Calculated properties

Within DD-PBE0 on r2SCAN+rVV10 geometries, the Ruddlesden-Popper phase Sr3Ti2O7 with 2 Hf substituted for Ti in a cell of 2 formula units (lowest arrangement found, stress-free, space group Cc) (remark: not checked against measurements) is found to have a calculated band gap of 4.11 eV.
Within r2SCAN on r2SCAN+rVV10 geometries, a surface Si atom (bonded to 3 O, and to N of the adsorbate; 1.4 Å below the adsorbate-free surface's top heavy atom) beside reacted Mo(NMe2)4 (split into C6H18MoN3 (on O) and C2H6N (on Si)) on dried amorphous SiO2, with strained, exposed Si and 1.4 free OH per nm² (coverage 0.69 per nm²) (remark: one small patch, and a learned potential made the glass; the surface is metastable, as it has a lower form; other products may be lower; less sure, as electrons probably drifted into a level that the hole pulls down) is found to have a Bader charge of Si (with the core hole, counting its charge) of 3.35 e.